First-principles data

Si2H6 on amorphous InGaZnO4 with 6.9 OH/nm², associative (non-dissociative) adsorption at 0.86 nm⁻² by RPBE-D3//r2SCAN+rVV10 (remark: not checked against measurements; one small patch, and a learned potential made the glass; the surface is metastable, as it has a lower form; at best metastable, as a reacted form is lower in r2SCAN+rVV10) -> binding energy to the surface (negative if bound) -0.45 eV
SiCl4 adsorbed on the Rh (211) facet by rev-vdW-DF2 (remark: this method missed its lab check on binding energies) -> Gibbs adsorption energy within the harmonic approximation at 200 °C and 10 Pa 0.36 eV, Gibbs adsorption energy within the harmonic approximation at 300 °C and 10 Pa 0.60 eV, Gibbs adsorption energy within the harmonic approximation at 400 °C and 10 Pa 0.83 eV
cluster of 3 Cu atoms on Ta(110), unreacted adsorbed state by PBEsol (remark: the same calculation in r2SCAN+rVV10 missed its lab check) -> energy of the heaped or upright form less the flat-lying form 1.82 eV
amorphous Ta2O5 with 4.7 OH per nm² by r2SCAN+rVV10 (remark: one small patch, and a learned potential made the glass; the surface is metastable, as it has a lower form; a thin slab's edges, which may be those of its other face) -> E_VBM − E_vac -6.63 eV, vacuum-aligned conduction band minimum -2.87 eV
the gas-phase reaction Zr(nPr)(OMe)3 → Zr(OMe)3 + nPr by a collision-limit estimate on ωB97M(2)//PBE0-D3(BJ) (remark: not checked against measurements) -> common logarithm of an upper bound on the high-pressure-limit rate constant in s⁻¹ at 200 °C -10.5, common logarithm of an upper bound on the high-pressure-limit rate constant in s⁻¹ at 300 °C -5.1, common logarithm of an upper bound on the high-pressure-limit rate constant in s⁻¹ at 400 °C -1.3
3R-MoS2 [No. 160], C_Mo by HSE06 -> ZPL energy for electron capture by the 0 charge state 0.94 eV, Franck–Condon shift for electron capture at charge 0 0.10 eV, emission maximum assuming radiative electron capture by a center of charge 0 0.84 eV, PL band width W(300 K) for electron capture by the 0 state 0.18 eV
the gas-phase dissociative electron attachment e⁻ + C6H5F → C6H4F⁻ (SMILES Fc1[c]cccc1) + H, parent molecule: fluorobenzene by CCSD(T)//ωB97X-D3(BJ) (remark: not checked against measurements) -> thermochemical threshold at 0 K 3.16 eV
4H-CSi, W_Si, quasi-cubic Si site, spin moment 1 μB in charge state +1 and 2 μB in charge state 0 by DD-r2SCAN + one-dimensional multiphonon theory with HSE06 coupling (remark: other routes probably dominate; such values missed their lab check badly, and real capture can be far faster) -> electron-capture cross section of the +1 charge state at 300 K, direct multiphonon process 3.7e-22 cm²
gas-phase dissociative ionization e⁻ + GaMe2(NMe3) → GaMe(NMe3)⁺ + CH3 + 2 e⁻ by PBE0-D3(BJ)//ωB97X-D3(BJ) (remark: not checked against measurements) -> thermochemical threshold at 0 K 7.96 eV
interstitial N at the Σ3 (111)[1-10] symmetric tilt grain boundary in CsCl-type IrAl, one solute atom per 0.62 nm² by r2SCAN (remark: not checked against measurements; the fracture surfaces are metastable) -> Δ(2γ_int) per solute atom in the Rice-Wang model, solute at its most stable site on either fracture surface (negative = embrittling) -0.39 eV, Δ(2γ_int), solute at its most stable site on either fracture surface -0.10 J m-2, fracture-surface segregation energy, lowest over the sites of both surfaces, relative to interstitial solute in bulk IrAl (negative = attractive) -2.91 eV
interstitial O atom in the vicinity of the a-Al2O3/a-InGaZnO4 interface, z = 0.5 Å into a-InGaZnO4 (z = 0 at interface 1), nearest bonded atoms 1 O at q = +2, 2 Ga and 1 Zn at q = -2 by HSE06 (remark: one site in one model; a metastable level; includes a wider rearrangement of the stack; the defect moves or rebonds away from this site; not converged with the cell's size; this method missed its lab check; includes rebonding) -> E − EV of amorphous InGaZnO4 for the vertical -1 → -2 transition 2.83 eV, energy gained by relaxing the defect in charge state -2 from the geometry of charge state -1 1.79 eV, total mass-weighted displacement, -1/-2 9.2 amu^½ Å
amorphous SiO2 surface carrying 4.1 × 10¹⁴ OH/cm², band of the umbrella of CH3 bonded to Si (3 modes per cell) at the reacting site after the step O-H* + SiMe3Cl → O-SiMe3* + HCl, simulation cell of 1.5 nm² by r2SCAN+rVV10 (remark: not checked against measurements; one small patch, and a learned potential made the glass; the product may have lower forms) -> IR intensity per cell with the field normal to the surface 32 km/mol